Computed values

dicobalt nitride (Pbcn, #60) was studied in r²SCAN, where its mass density equals 7.98 g cm⁻³, its E_hull (compound itself excluded from the hull) equals 204 meV per atom, its cohesive energy per atom equals 4.55 eV per atom and its electronic density of states at the Fermi level N(EF) equals 0.75 per eV per atom. As measured, Co2N (Pnnm) has a density of 7.66 g/cm³ (X-ray density).
Within revTPSS, Rh2ZnB2 (I4/mmm, #139) is found to have a magnetic moment per atom of 0.0 μ_B/atom.
Within r²SCAN, ZnInGaO4 (P2/m) is found to have an average surface energy of the equilibrium crystal shape of 0.76 J/m^2, a surface area fraction of the dominant form on the equilibrium crystal shape of 52 %, a flatness of the equilibrium crystal shape of 1.99, an equilibrium crystal shape (ECS) elongation of 1.04, a sphericity of the Wulff shape of 0.78 and a formation energy E_f of 5 nm NPs of -1.804 eV per atom.
Cr3TiS6 (P-31c, #163) was studied in r²SCAN, where its calculated band-gap energy equals 0.3 eV.